DFT results

When a Zn atom (bonded to 4 O at 1.88 to 2.18 Å) in amorphous InGaZnO4 of low density (4.75 g/cm³) (defect-free, quenched sample 8) is calculated with LAK on r²SCAN geometries (remark: such values missed their lab check; a learned potential made the glass), the ⁶⁷Zn NQCC (C_Q) is 44.6 MHz.

When a Zn atom (bonded to 4 O; 3.19 Å from the defect) at an O vacancy holding one H (charge +1; as H on metal; the missing O was bonded to 1 In and 3 Zn; nearest metals Zn at 2.0 Å, Zn at 2.0 Å, In at 2.4 Å, Zn at 2.4 Å and Zn at 3.2 Å) in amorphous ternary oxide containing indium and zinc in a mole ratio of 1 to 3 is calculated with LAK on r²SCAN geometries (remark: such values missed their lab check; a learned potential made the glass), the ⁶⁷Zn NQCC (C_Q) is 21.4 MHz.

When a Zn atom (bonded to 4 O; to 5 O without the defect; 2.42 Å from the defect) at an O vacancy (charge +2; the missing O was bonded to 1 In and 3 Zn; nearest metals Zn at 1.8 Å, Zn at 2.4 Å, Zn at 2.5 Å, Zn at 2.9 Å and In at 3.2 Å) in amorphous 5:1:6 indium-gallium-zinc oxide is calculated with LAK on r²SCAN geometries (remark: such values missed their lab check; a learned potential made the glass), the ⁶⁷Zn NQCC (C_Q) is 15.6 MHz.

When a Zn atom (bonded to 3 O and 1 H; to 4 O without the defect; 1.74 Å from the defect) at an O vacancy holding one H (charge -1; as H on metal; the missing O was bonded to 1 Ga and 2 Zn; nearest metals Ga at 1.9 Å, Zn at 2.0 Å, Zn at 2.5 Å, Zn at 3.5 Å and Zn at 3.6 Å) in amorphous In-Ga-Zn oxide (In:Ga:Zn = 1:1:4) is calculated with HSE06 on r²SCAN geometries (remark: such values missed their lab check; a learned potential made the glass; metals trap two of the electrons, and in HSE06 such forms are almost never as stable as charge +1; includes a lasting rearrangement of the glass), the ⁶⁷Zn NQCC (C_Q) is 16.4 MHz.

We ran r²SCAN with semicore states on a Zn atom (bonded to 4 O at 1.89 to 2.09 Å) in amorphous In-Ga-Zn oxide (In:Ga:Zn = 4:2:3) (defect-free, quenched sample 1) (remark: such values missed their lab check; a learned potential made the glass) and found that its ⁶⁷Zn NQCC (C_Q) is -26.3 MHz.

When a Zn atom (bonded to 3 O and 1 H; to 4 O without the defect; 1.69 Å from the defect) at an O vacancy holding one H (charge -1; as H on metal; the missing O was bonded to 1 In and 3 Zn; nearest metals In at 1.9 Å, Zn at 1.9 Å, Zn at 2.3 Å, Zn at 2.4 Å and Zn at 3.6 Å) in amorphous ternary oxide containing indium and zinc in a mole ratio of 1 to 2 is calculated with HSE06 on r²SCAN geometries (remark: such values missed their lab check; a learned potential made the glass; it may ionize in a larger cell; metals trap two of the electrons, and in HSE06 such forms are almost never as stable as charge +1), the ⁶⁷Zn NQCC (C_Q) is 11.2 MHz.

When a Zn atom (bonded to 4 O; to 5 O without the defect; 2.04 Å from the defect) at an O vacancy (charge 0; the missing O was bonded to 1 Ga and 3 Zn; nearest metals Ga at 1.4 Å, Zn at 1.7 Å, Zn at 2.0 Å, Zn at 2.2 Å and In at 2.9 Å) in amorphous In-Ga-Zn oxide (In:Ga:Zn = 1:1:2) is calculated with LAK on r²SCAN geometries (remark: such values missed their lab check; a learned potential made the glass), the ⁶⁷Zn NQCC (C_Q) is -28.3 MHz.

When a Zn atom (bonded to 4 O; 3.47 Å from the defect) at interstitial H (charge -1; as a hydroxyl; nearest metals Ga at 2.3 Å, Zn at 2.5 Å, Zn at 2.8 Å, Zn at 2.9 Å and Zn at 3.0 Å) in amorphous Ga-Zn oxide (Ga:Zn = 1:1) is calculated with LAK on r²SCAN geometries (remark: such values missed their lab check; a learned potential made the glass; metals trap two of the electrons, and in HSE06 such forms are almost never as stable as charge +1; includes a lasting rearrangement of the glass), the ⁶⁷Zn NQCC (C_Q) is -32.2 MHz.

We ran r²SCAN on a Zn atom (bonded to 4 O at 1.91 to 2.02 Å) in amorphous In-Zn oxide (In:Zn = 1:1) (defect-free, quenched sample 3) (remark: such values missed their lab check; a learned potential made the glass) and found that its ⁶⁷Zn NQCC (C_Q) is 11.1 MHz and its electric field gradient asymmetry parameter is 0.74.

We ran HSE06 on r²SCAN geometries on a Zn atom (bonded to 4 O; 3.94 Å from the defect) at interstitial H (charge -1; as H on metal; nearest metals Zn at 1.6 Å, Zn at 1.7 Å, Zn at 2.7 Å, Zn at 2.8 Å and In at 2.8 Å) in amorphous In-Zn oxide (In:Zn = 1:5) (remark: such values missed their lab check; a learned potential made the glass; usually not the lowest form at this charge) and found that its ⁶⁷Zn NQCC (C_Q) is 25.5 MHz.

When a Zn atom (bonded to 4 O; 3.72 Å from the defect) at an O vacancy (charge +2; the missing O was bonded to 4 Zn; nearest metals Zn at 2.2 Å, Zn at 2.6 Å, Zn at 3.0 Å, Ga at 3.1 Å and Zn at 3.2 Å) in amorphous ternary oxide containing gallium and zinc in a mole ratio of 1 to 2 is calculated with HSE06 on r²SCAN geometries (remark: such values missed their lab check; a learned potential made the glass), the ⁶⁷Zn NQCC (C_Q) is 15.3 MHz.